{"formula": "GaLuO3", "sg": "P3m1, no. 156", "case": "-3.6% isotropic strain within the (0001) plane", "xc": "RPBE+D3", "strain energy E_s [meV atom⁻¹]": 32.41, "average in-plane stress (σ_xx + σ_yy)/2 (tensile > 0) [GPa]": -11.40}
{"formula": "γ-indium monoselenide", "sg": "R3m, no. 160", "case": "-3% strain applied along the [0001] axis", "xc": "LDA", "strain energy E_s [meV atom⁻¹]": 3.433, "uniaxial stress (+ tensile, − compressive) [GPa]": -1.191}
{"formula": "Ta3Hf2C5", "sg": "R-3m, no. 166", "case": "-0.5% strain applied along the [1-100] axis", "xc": "PET-OMat-S (machine-learned potential)", "strain energy E_s [meV atom⁻¹]": 0.394, "uniaxial stress (+ tensile, − compressive) [GPa]": -2.156}
{"formula": "MoWTa2C4", "sg": "Amm2, no. 38", "case": "+3% equibiaxial strain in (010), other strain components zero", "xc": "r2SCAN", "remark": "doubtful", "strain energy E_s [meV atom⁻¹]": 45.57}
{"formula": "AuPd", "sg": "R-3m, no. 166", "case": "+1% equibiaxial strain in (0001), other strain components zero", "xc": "PET-MAD-S 1.6 (machine-learned potential)", "strain energy E_s [meV atom⁻¹]": 3.010, "average in-plane stress (σ_xx + σ_yy)/2 (tensile > 0) [GPa]": 2.882}
{"formula": "GaAlB4N6", "sg": "Pm, no. 6", "case": "-2% isotropic strain within the (001) plane", "xc": "r2SCAN", "strain energy E_s [meV atom⁻¹]": 13.52, "average in-plane stress (σ_xx + σ_yy)/2 (tensile > 0) [GPa]": -14.49}
{"formula": "Ti2SnPb3O9", "sg": "Pmm2, no. 25", "case": "+3.6% equibiaxial strain in (010), other strain components zero", "xc": "PBE", "strain energy E_s [meV atom⁻¹]": 14.66, "average in-plane stress (σ_xx + σ_yy)/2 (tensile > 0) [GPa]": 4.355}
{"formula": "MoWO6", "sg": "Cmm2, no. 35", "case": "-1.5% strain applied along the [001] axis", "xc": "PBEsol", "strain energy E_s [meV atom⁻¹]": 1.067, "uniaxial stress (+ tensile, − compressive) [GPa]": -1.274}